First-principles data

Compound, Symmetry, System, Functional, Result
Ag2HgS2SnTe2, "C2, #5", -, r2SCAN meta-GGA, density 6.15 g/cm³; energy above competing phases 41 meV/atom; cohesive energy 2.71 eV/atom
CaO11Ti5, "Pnma, #62", -, "r2SCAN, harmonic", top of the phonon spectrum by r2SCAN 922 cm⁻¹; lowest frequency by r2SCAN among the waves that double the primitive cell (negative if imaginary) 39.7 cm⁻¹; ratio of the lowest phonon gap's upper edge to its lower (1 if there is no gap) by r2SCAN 1
NiMnIn2O6, P21/c, -, r2SCAN+U, gain of a spin spiral over the lowest collinear order 0.0 meV per magnetic atom; twist of the spin spiral 0 ° per nm; angle from collinear of the spiral's nearest spins that turn 0.00 °; share of a twist's cost that competing couplings take away 35 %
Hf4Al2CN, P-3m1, -, "r2SCAN, from the optical spectrum", plasma energy of the free electrons 4.01 eV
As2Cs2Si, "Ibam, #72", -, r2SCAN meta-GGA, lattice thermal conductivity along a at 300 K by the Boltzmann equation in r2SCAN 0.55 W/(m K); lattice thermal conductivity along b at 300 K by the Boltzmann equation in r2SCAN 0.40 W/(m K); lattice thermal conductivity along c at 300 K by the Boltzmann equation in r2SCAN 2.18 W/(m K); free path beyond which half of the heat is carried at 300 K by the Boltzmann equation in r2SCAN 10.2 nm; mean lattice thermal conductivity with one isotope of each element at 300 K by the Boltzmann equation in r2SCAN 1.05 W/(m K); share of the heat-carrying phonons' scattering that is by four-phonon collisions at 300 K by the Boltzmann equation in r2SCAN 9.0 %
GaIn3P4, "I-42m, #121", -, r2SCAN+rVV10, density 4.65 g/cm³; energy above competing phases 11 meV/atom; cohesive energy 3.53 eV/atom
CrO3Sc, "Pnma, #62", (100) facet, r2SCAN+U, surface energy 1.91 J/m²
Ag3Al, "P63/mmc, #194", (30-31) facet, r2SCAN meta-GGA, surface energy 1.00 J/m²
As3RbSn3, "Pnma, #62", -, r2SCAN+rVV10, volume 29.9 Å³ per atom
AlTi3, "P63/mmc, #194", -, isotropic Eliashberg theory in r2SCAN, superconducting temperature by isotropic Eliashberg theory 0.0 K
HfMgN2, "I41/amd, #141", -, "Meep, on r2SCAN with the gap of HSE06", efficiency of a flat lens's zone at 633 nm 73 %
Pd9Te4, P21/c, -, "r2SCAN, with independent particles", film's extinction coefficient k at 365 nm 2.23; film's refractive index n at 365 nm 2.15